Calculated properties

Crystal, Symmetry, Case, Theory, Remark, Result
calcium yttrium telluride CaY₂Te₃, P3̄m1, "(112̄0)-oriented surface, 8.7 Å film", GGA-PBEsol, -, workfunction 3.13 eV
rubidium scandium mercury bromide RbScHgBr₆, P312, "neutral vacancy on the Br sublattice, 27-atom cell", r²SCAN, -, total spin magnetic moment of the cell 1 Bohr magnetons; largest on-site spin moment 0.387 Bohr magnetons
HfNb₃C₂N₂, Cm, "neutral vacancy on the C sublattice (next to 2 Hf and 4 Nb), 32-atom cell, from the pure elements", HSE, doubtful: it includes the strain energy of another functional's geometry, formation energy 1.28 eV
Ti6O, P-31c, "C substituting for O, 1 in 6", MACE-MPA-0 (machine-learned potential), -, substitution energy E_sub 4.30 eV
Ta-Cu compound TaCu₅, -, "(101) thin film, about 10 Å thick ({301} on the underlying tetragonal axes), with Pt for the outermost Cu", HSE, -, workfunction 4.96 eV
ScIn4N5, Cm, "(010) surface, 3.5 Å film", r2SCAN+D3(BJ)-ATM, -, ionization potential (IP) 4.81 eV
Ti-Mn-Co-Sn compound TiMnCoSn, F4̄3m, -, BLYP, -, calculated energy band gap 0.00 eV
In₄Ga₂Se₅S, P3m1, "neutral S-on-Se antisite (site 2 of 5), 36-atom cell, from the pure elements", rVV10, -, formation energy -0.32 eV
Hf-Ti-Zn compound HfTi₂Zn₃, P4/mmm, "neutral Zn-on-Ti antisite, 24-atom cell", WC, -, calculated energy of the lowest unoccupied state relative to the highest occupied state 0.000 eV
Mg-Ir compound MgIr₄, I4/m, -, PET-MAD-S 1.6 (machine-learned potential), -, bulk modulus B 204 GPa
potassium tin iodide KSn₂I₅, Fmmm, "substitutional Al on the Sn site, 1 in 8", AM05, -, calculated energy of the lowest unoccupied state relative to the highest occupied state 0.497 eV
MgGaAlSeS₂Te, P1, -, PET-OMat-S (machine-learned potential), -, atomic volume 26.2 A^3/atom